Calculated properties

Within transition-state theory on PBEsol with r²SCAN+rVV10's prefactor, a Mn adatom on Cu(100) (remark: the same calculation in r2SCAN+rVV10 missed its lab check on barriers) is found to have a rate per path of hopping in the easiest direction (25 °C) of 11000 s⁻¹, a rate per path of hopping in the easiest direction (100 °C) of 570000 s⁻¹, a rate per path of hopping in the easiest direction (250 °C) of 5e+07 s⁻¹ and a rate per path of hopping in the easiest direction (400 °C) of 5.9e+08 s⁻¹. Within transition-state theory on PBEsol with r²SCAN+rVV10's prefactor, a single Pt adatom on Ru(0001) (remark: the same calculation in r2SCAN+rVV10 missed its lab check on barriers) is found to have a rate per path of hopping in the easiest direction (25 °C) of 4.4e+07 s⁻¹, a rate per path of hopping in the easiest direction (100 °C) of 3.7e+08 s⁻¹, a rate per path of hopping in the easiest direction (250 °C) of 4.3e+09 s⁻¹ and a rate per path of hopping in the easiest direction (400 °C) of 1.7e+10 s⁻¹. a single Ru adatom on Mo(110) with Mn in a quarter of its top layer was studied in transition-state theory on RPBE with PBEsol's prefactor (remark: not checked against measurements; the added element's arrangement is assumed), where its rate per path of hopping in the easiest direction (25 °C) equals 22 s⁻¹, its rate per path of hopping in the easiest direction (100 °C) equals 3600 s⁻¹, its rate per path of hopping in the easiest direction (250 °C) equals 1.2e+06 s⁻¹ and its rate per path of hopping in the easiest direction (400 °C) equals 2.9e+07 s⁻¹.